Simulation summary

Q: What does harmonic transition-state theory on optB88-vdW//rev-vdW-DF2 give for the reaction MoH2(Cp)* → MoH(Cp)* + H* on Mo/Si-terminated tetragonal MoSi2(110) (remark: the same calculation in rev-vdW-DF2 missed its lab check on barriers)?
A: The log10(k_f/s⁻¹) at 200 °C is 9.4, the log10(k_f/s⁻¹) at 300 °C is 10.1, the log10(k_f/s⁻¹) at 400 °C is 10.6 and the log10 of the reverse rate constant in s⁻¹ at 300 °C, per site at unit coverages is 7.7.

Q: What does r2SCAN give for an O atom (bonded to 2 In and 1 Zn; 3.51 Å from the defect) at an O vacancy (charge 0; the missing O was bonded to 4 Zn; nearest metals Zn at 1.5 Å, Zn at 1.6 Å, Zn at 1.7 Å, Zn at 2.9 Å and Zn at 3.2 Å) in amorphous In-Ga-Zn oxide (In:Ga:Zn = 5:1:6) (remark: not checked against measurements; a learned potential made the glass; with the core hole its sign may differ)?
A: The initial-state ΔBE(O 1s) vs. the O mean in the defect-free film is -0.08 eV and the initial-state O 1s core-level binding energy shift relative to the same atom in the defect-free structure is -0.04 eV.